First-principles data

## RuNb (#123)
DFT (r2SCAN) results
formation energy per atom: -0.24 eV atom⁻¹